Calculated properties

| Crystal | Space group | System | Method | Volume [Å³ per atom] |
|---|---|---|---|---|
| Ti8Mo2NiPt | I4/mmm | -0.75% (100) biaxial strain | r²SCAN | 15.6 |